| Crystal | System | Method | Remark | Rising-edge energy at 0.25 Mb in the O K-edge absorption spectrum [eV] | Absorption-weighted mean photon energy ⟨E⟩ at the O K edge from 528 to 548 eV [eV] | 1st peak energy in O K-XANES (of 4 peaks) [eV] | Position of the 2nd of 4 oxygen K-edge absorption peaks [eV] | Oxygen K-edge NEXAFS peak position (3rd peak out of 4) [eV] | E_peak (O K-edge XAS, peak 4 of 4) [eV] |
|---|---|---|---|---|---|---|---|---|---|
| low-density amorphous InGaZnO4 (4.75 g/cm³) | O atom (neighbours Zn at 1.92 Å (which has 4 O), In at 2.09 Å (4 O), In at 2.45 Å (6 O), In at 2.48 Å (5 O); 2.73 Å from the defect) at an O vacancy (charge +2; the missing O was bonded to 2 In and 1 Zn; nearest metals In at 2.2 Å, Zn at 2.3 Å, In at 2.4 Å, Ga at 3.2 Å and In at 3.5 Å), broadening width 1 eV, energies corrected to reproduce the experimental peak in ZnO | LAK with a full core hole on r2SCAN geometries | such values missed their lab check; a learned potential made the glass; includes a lasting rearrangement of the glass | 529.71 | 538.02 | 530.1 | 532.5 | 538.7 | 542.4 |